First-principles data

Mg2Mo3O8(10-12) slab in P6_3mc by r²SCAN (remark: may be polar) -> γ_surf 1.5 J m-2
Cr3Mo2O12(001) slab in Pbcn by r²SCAN -> γ_surf 0.7 J m-2
epsilon-dititanium nitride(211) slab by r²SCAN -> γ_surf 2.7 J m-2
ZnBe2S3(110) slab in Cmc2_1 by r²SCAN+rVV10 -> γ_surf 0.7 J m-2
Ir3Pt5P3(02-21) slab in R3m by r²SCAN -> γ_surf 1.5 J m-2
Bi4Al5Ir3O18(102) slab in P2 by r²SCAN (remark: may be polar) -> γ_surf 1.1 J m-2
Ba6PtBi2(031) slab in Immm by r²SCAN+rVV10 -> γ_surf 0.5 J m-2
Zr2Si in I4/mcm, (321) surface by r²SCAN -> γ_surf 2.2 J m-2
Y2C3 in I-43d, (110) surface by r²SCAN -> γ_surf 1.1 J m-2
Ga32As8P23N(110) slab in I-42m by r²SCAN -> γ_surf 0.8 J m-2
ε-ZrH2 in I4/mmm, (213) surface by r²SCAN -> γ_surf 1.6 J m-2
Ga2Al2GeSb2Te(101) slab in C2 by r²SCAN+rVV10 -> γ_surf 0.8 J m-2
ordered Hg0.3Cd0.7F2(100) slab in C2/m by r²SCAN+rVV10 -> γ_surf 0.6 J m-2
Na2ThIr4Si4(001) slab in I4/mmm by r²SCAN -> γ_surf 0.3 J m-2
Ba2Sb(110) slab in I4/mmm by r²SCAN+rVV10 (remark: perhaps lowered by a distortion) -> γ_surf 0.4 J m-2
MgAs2O6(11-1) slab in C2/c by r²SCAN -> γ_surf 0.7 J m-2
Cs6Pb5GaBr18(210) slab in P-1 by r²SCAN+rVV10 -> γ_surf 0.2 J m-2
Sr3Sn4Se(100) slab in I4/mcm by r²SCAN+rVV10 (remark: perhaps lowered by a distortion) -> γ_surf 0.8 J m-2
CaTi7N8 in Fm-3m, (100) surface by r²SCAN -> γ_surf 1.1 J m-2
AlSbO3(0001) slab in P6_322 by r²SCAN+rVV10 -> γ_surf 0.1 J m-2
HfSnO4(110) slab in P2/c by r²SCAN -> γ_surf 1.5 J m-2
ordered LiMg0.3Zn0.7N(100) slab in P-4m2 by r²SCAN -> γ_surf 1.2 J m-2
Na3Co7O14(001) slab in Cm by r²SCAN+U+rVV10 (remark: may be polar) -> γ_surf 1.1 J m-2
Tl11CuPa4F32(11-1) slab in Cm by r²SCAN -> γ_surf 0.2 J m-2
Ag2In2GeSe6 in Cc, (110) surface by r²SCAN+rVV10 -> γ_surf 0.4 J m-2
hexagonal vanadium diboride(11-22) slab by r²SCAN -> γ_surf 2.4 J m-2
TiPd3(10-10) slab in P6_3/mmc by r²SCAN -> γ_surf 1.8 J m-2
MnGa3Nb11WO36(120) slab in P1 by r²SCAN -> γ_surf 1.0 J m-2
BaTi3O7 (barium trititanate) in C2/m, (100) surface plane by r²SCAN -> γ_surf 0.8 J m-2
Hf2Ta4Rh7Sb7(310) slab in P1 by r²SCAN (remark: may be polar) -> γ_surf 1.8 J m-2
YGe3(041) slab in Cmcm by DFT-LDA -> γ_surf 1.1 J m-2
LiBa3SiTe4I3(11-21) slab in P6_3 by r²SCAN (remark: perhaps lowered by a distortion) -> γ_surf 0.3 J m-2